Ge(100)-(2×1) with two H atoms per dimer, one at each end, C atom (in C4H12NSi; bonded to 3 H and C; one of 2 alike) of the adsorbed product of the step Ge-H* + SiH2(NEt2)2 → Ge-SiH2(NEt2)* + HNEt2, 0.78 nm⁻² coverage
functional: r²SCAN+rVV10
remark: the product may have lower forms
bond length C-H: 1.09 Å
bond length C-C: 1.52 Å
height above the adsorbate-free surface's top heavy atom: 4.0 Å